DFT results

Ta3WRu2 (P4/mmm)
functional: PBEsol
C33: 430.5 GPa
C44: 96.42 GPa
Voigt-Reuss-Hill Poisson ratio ν_VRH: 0.343
polycrystalline P-wave velocity: 4.932 km s⁻¹
transverse sound velocity vt of the polycrystalline aggregate: 2.409 km s⁻¹
Debye temperature (elastic): 320.8 K

Ni12AlSi3 (P4/mmm)
functional: PBEsol
C33: 333.1 GPa
C44: 146.5 GPa
Voigt-Reuss-Hill Poisson ratio ν_VRH: 0.289

trigonal Ta2Mo2CN (P-3m1)
functional: PBEsol
C33: 465.0 GPa
C44: 124.6 GPa
Voigt-Reuss-Hill Poisson ratio ν_VRH: 0.302
polycrystalline P-wave velocity: 5.974 km s⁻¹
transverse sound velocity vt of the polycrystalline aggregate: 3.180 km s⁻¹
Debye temperature (elastic): 451.5 K

tetragonal IrCuO4 (I41md)
functional: PBEsol
C33: 352.0 GPa
C44: 51.18 GPa
Voigt-Reuss-Hill Poisson ratio ν_VRH: 0.362
polycrystalline P-wave velocity: 5.829 km s⁻¹
transverse sound velocity vt of the polycrystalline aggregate: 2.710 km s⁻¹
Debye temperature (elastic): 420.2 K

tetragonal caesium silver bismuth chloride (I4/m)
functional: PBEsol
C33: 45.49 GPa
C44: 4.64 GPa
Voigt-Reuss-Hill Poisson ratio ν_VRH: 0.384
polycrystalline P-wave velocity: 2.973 km s⁻¹
transverse sound velocity vt of the polycrystalline aggregate: 1.292 km s⁻¹
Debye temperature (elastic): 139.2 K

tetragonal Rh8Al (I4/mmm)
functional: PBEsol
C33: 404.0 GPa
C44: 161.7 GPa
Voigt-Reuss-Hill Poisson ratio ν_VRH: 0.295
polycrystalline P-wave velocity: 6.172 km s⁻¹
transverse sound velocity vt of the polycrystalline aggregate: 3.330 km s⁻¹
Debye temperature (elastic): 464.3 K

tetragonal Mg2Ru2Sn (P4/mbm)
functional: PBEsol
C33: 97.63 GPa
C44: 45.27 GPa
Voigt-Reuss-Hill Poisson ratio ν_VRH: 0.326
polycrystalline P-wave velocity: 4.861 km s⁻¹
transverse sound velocity vt of the polycrystalline aggregate: 2.469 km s⁻¹
Debye temperature (elastic): 314.5 K

hexagonal YIr3B2 (P6/mmm)
functional: HSE06
C33: 337.4 GPa
C44: 153.2 GPa
Voigt-Reuss-Hill Poisson ratio ν_VRH: 0.280
polycrystalline P-wave velocity: 5.635 km s⁻¹
transverse sound velocity vt of the polycrystalline aggregate: 3.118 km s⁻¹
Debye temperature (elastic): 437.6 K

tetragonal Mo3Cr4 (I4/mmm)
functional: PBEsol
C33: 478.4 GPa
C44: 88.67 GPa
Voigt-Reuss-Hill Poisson ratio ν_VRH: 0.321
polycrystalline P-wave velocity: 6.831 km s⁻¹
transverse sound velocity vt of the polycrystalline aggregate: 3.506 km s⁻¹
Debye temperature (elastic): 496.7 K

Zr4NbZn3 (P4/mmm)
functional: PBEsol
C33: 138.7 GPa
C44: 62.98 GPa
Voigt-Reuss-Hill Poisson ratio ν_VRH: 0.344

hexagonal Mg2InN (P63/mmc)
functional: PBEsol
C33: 101.8 GPa
C44: 4.71 GPa
Voigt-Reuss-Hill Poisson ratio ν_VRH: 0.332

tetragonal RuNiGe4 (I4/mcm)
functional: PBEsol
C33: 287.6 GPa
C44: 36.47 GPa
Voigt-Reuss-Hill Poisson ratio ν_VRH: 0.330

monoclinic MgPd7Sb2As2 (C2/m)
functional: PBEsol
remark: doubtful: it relaxed to a cell whose proportions differ from the given one's by over 8%
C33: 182.1 GPa
C44: 23.66 GPa
Voigt-Reuss-Hill Poisson ratio ν_VRH: 0.362
polycrystalline P-wave velocity: 4.315 km s⁻¹
transverse sound velocity vt of the polycrystalline aggregate: 2.004 km s⁻¹
Debye temperature (elastic): 253.4 K

tetragonal La2AsSe (I41/amd)
functional: PBEsol
C33: 181.3 GPa
C44: 24.66 GPa
Voigt-Reuss-Hill Poisson ratio ν_VRH: 0.268
polycrystalline P-wave velocity: 4.499 km s⁻¹
transverse sound velocity vt of the polycrystalline aggregate: 2.535 km s⁻¹
Debye temperature (elastic): 276.9 K

Ca3SiN3 (R-3)
functional: r2SCAN
C33: 144.1 GPa
C44: 64.22 GPa
Voigt-Reuss-Hill Poisson ratio ν_VRH: 0.226
polycrystalline P-wave velocity: 7.714 km s⁻¹
transverse sound velocity vt of the polycrystalline aggregate: 4.590 km s⁻¹
Debye temperature (elastic): 607.7 K

tetragonal Ga4NAs2Sb (I-42m)
functional: PBEsol
C33: 116.5 GPa
C44: 61.97 GPa
Voigt-Reuss-Hill Poisson ratio ν_VRH: 0.261
polycrystalline P-wave velocity: 4.965 km s⁻¹
transverse sound velocity vt of the polycrystalline aggregate: 2.825 km s⁻¹
Debye temperature (elastic): 342.9 K